transition-state theory on HSE06-D3(BJ)//r2SCAN+rVV10 run on clean Si(001)-2×1, reaction H2O(g) → OH* + H* (dissociative adsorption) at the two atoms of one dimer (bare Si and bare Si), 2.36 nm² cell (remark: r2SCAN+rVV10 missed its lab check on barriers) finished: log10 of the rate constant of crossing the barrier in s⁻¹ (from the adsorbed state, 1000 °C) = 11.3
transition-state theory on RPBE//r2SCAN+rVV10 run on hydroxylated (101) surface of α-cristobalite SiO2, 4.9 OH nm⁻², all single silanols, reaction O-Hf(NEtMe)3* → O-Hf(NEtMe)(NMeCHMe)* + HNEtMe (hydrogen transfer between ligands; following O-H* + Hf(NEtMe)4 → O-Hf(NEtMe)3* + HNEtMe; the grafted Hf is bonded to one O and one OH of the surface), 1.63 nm² supercell (remark: not checked against measurements; the products lie above the transition state) finished: log10 of the rate constant of crossing the barrier in s⁻¹ (100 °C) = -5.9, log10 of the rate constant of crossing the barrier in s⁻¹ (200 °C) = -1.9, log10 of the rate constant of crossing the barrier in s⁻¹ (300 °C) = 0.7, log10 of the rate constant of crossing the barrier in s⁻¹ (400 °C) = 2.6